Simulation summary

Calculations on rhombohedral Li2Mg3Si2 in R3m, no. 160 (element: Li) with r²SCAN, harmonic yield a lowest Γ-point optical phonon frequency (r2SCAN, negative if imaginary) of 136 1/cm, a r2SCAN maximum zone-center phonon frequency without the nonanalytic correction of 400 1/cm, a r2SCAN frequency of the softest cell-doubling mode (imaginary shown as negative) of 83 1/cm, a softest unstable phonon frequency calculated with the r2SCAN functional (negative, or 0 if there is none) of 0 1/cm, a maximum phonon frequency (r2SCAN) of 422 1/cm and a r²SCAN mean phonon frequency of 245 1/cm.
Calculations on monoclinic InGa2Te3 in C2/m, no. 12 with r²SCAN+rVV10, harmonic yield a lowest Γ-point optical phonon frequency (r2SCAN, negative if imaginary) of 34 1/cm, a r2SCAN maximum zone-center phonon frequency without the nonanalytic correction of 267 1/cm, a r2SCAN frequency of the softest cell-doubling mode (imaginary shown as negative) of 8 1/cm, a softest unstable phonon frequency calculated with the r2SCAN functional (negative, or 0 if there is none) of 0 1/cm, a maximum phonon frequency (r2SCAN) of 268 1/cm and a r²SCAN mean phonon frequency of 124 1/cm.
With r²SCAN, harmonic, we obtain for tetragonal TiSnO4 in P-42_1m, no. 113 a lowest Γ-point optical phonon frequency (r2SCAN, negative if imaginary) of 90 1/cm, a r2SCAN maximum zone-center phonon frequency without the nonanalytic correction of 784 1/cm, a r2SCAN frequency of the softest cell-doubling mode (imaginary shown as negative) of 48 1/cm, a softest unstable phonon frequency calculated with the r2SCAN functional (negative, or 0 if there is none) of 0 1/cm, a maximum phonon frequency (r2SCAN) of 788 1/cm and a r²SCAN mean phonon frequency of 380 1/cm.
With r²SCAN+rVV10, harmonic, we obtain for Cd4ZnTe5 in R3m (element: Te) a lowest Γ-point optical phonon frequency (r2SCAN, negative if imaginary) of 21 1/cm, a r2SCAN maximum zone-center phonon frequency without the nonanalytic correction of 185 1/cm, a r2SCAN frequency of the softest cell-doubling mode (imaginary shown as negative) of 12 1/cm, a softest unstable phonon frequency calculated with the r2SCAN functional (negative, or 0 if there is none) of 0 1/cm, a maximum phonon frequency (r2SCAN) of 189 1/cm and a r²SCAN mean phonon frequency of 105 1/cm.